Simulation summary

When In2AlSb2As(11-20) (space group P3m1, No. 156) (4.4 Å thin film) is calculated with DFT (LDA), the ionization potential is 5.2 eV.
When the (100) surface of GaAl4As5 (space group Imm2) (4.0 Å film) is calculated with HSE06@PBE, the ionization potential is 6.0 eV.
When In substituting for Mn in a sheet of MnNiCl4 (25% In) is calculated with DFT-PBE, the ionization potential is 5.1 eV.
We ran PBE+D3(BJ) on a sheet of GaTeCl (space group Pnnm) (3 layers) and found that its ionization potential is 6.4 eV.
In experiments on TlI (Cmcm), the ionisation energy is 5.6 eV (photoelectric emission). When a sheet of TlI (space group Cmcm) (1 layer) is calculated with DFT (LDA), the ionization potential is 5.5 eV.
We ran PBE+D3(BJ) on a sheet of Al2SeS (space group R3m) (3 layers) (remark: doubtful) and found that its ionization potential is 5.8 eV.
We ran DFT-PBEsol on the (010) surface of SnGeS2 (space group Cm) (7.8 Å film) and found that its ionization potential is 4.7 eV.
We ran hybrid DFT (HSE06) on In3PAsSb(010) (space group Imm2, No. 44) (6.6 Å thin film) and found that its ionization potential is 5.1 eV.
When ordered Ge0.5Si0.5O2(100) (space group Pmn2_1, No. 31) (7.0 Å thin film) is calculated with HSE06@PBE, the ionization potential is 8.4 eV.
We ran HSE06@PBE on InGaAlAs3(11-20) (space group P3m1, No. 156) (6.2 Å thin film) and found that its ionization potential is 5.5 eV.
When the (010) surface of Te2GeO6 (space group P21/c) (13.8 Å film) is calculated with DFT-PBEsol, the ionization potential is 6.8 eV.
In experiments on the (110) surface of AlSb (F-43m), the ionisation energy is 5.22 eV (single crystal, (110) face, 2e+17 carriers per cm³, 300 K, p-type, photoemission threshold). When the (110) facet of AlSb (aluminium antimonide) (10.9 Å thin film) is calculated with DFT-PBE, the ionization potential is 4.7 eV.
When ordered Si0.5Ge0.5(010) (space group C2/c, No. 15) (hydrogen-terminated film, 11.8 Å thick) is calculated with DFT-PBEsol, the ionization potential is 4.4 eV.
We ran DFT (r2SCAN) on a sheet of Zn2PBr (space group R3m) (2 layers) and found that its ionization potential is 4.2 eV.
When YLuN2(110) (space group P4/mmm, No. 123) (9.5 Å thin film) is calculated with DFT (LDA), the ionization potential is 3.5 eV.
We ran DFT (LDA) on the (001) facet of ZnSnO3 (zinc tin trioxide) (space group C2/m, No. 12) (11.6 Å thin film) and found that its ionization potential is 8.1 eV.
When RbSrCO3F(11-20) (space group P-6m2, No. 187) (5.3 Å thin film) is calculated with DFT-PBEsol, the ionization potential is 5.2 eV.
When a (0001) thin film of SiO2 (silicon(IV) oxide) (with a thickness of about 7 Å) is calculated with DFT-PBEsol, the ionization potential is 8.5 eV.
When a two-dimensional (2D) nanosheet of GeYSbTe4 is calculated with DFT-PBE (remark: doubtful), the ionization potential is 6.0 eV.
We ran HSE03 on the (110) facet of TiS2 (titanium disulphide) (space group I-42d, No. 122) (9.5 Å thin film) and found that its ionization potential is 6.9 eV.
When a two-dimensional (2D) nanosheet of ZrS2 (zirconium disulphide) (at an in-plane biaxial strain of -0.75%) is calculated with DFT-PBEsol, the ionization potential is 6.3 eV.
As measured, In2O3 (Ia-3) has an ionisation energy of 8.15 eV. When rh-diindium trioxide(0001) (7.3 Å thin film) is calculated with DFT-PBE, the ionization potential is 6.6 eV.
In the lab, HgTe (F-43m) shows an ionisation energy of 5.5 eV (photoelectric threshold). When zinc-blende mercury(II) telluride(110) (9.2 Å thin film) is calculated with MS2, the ionization potential is 5.0 eV.
We ran DFT-PBE on a two-dimensional (2D) nanosheet of ordered Sn0.6Ge0.4S1.4Se0.6 (remark: doubtful) and found that its ionization potential is 6.0 eV.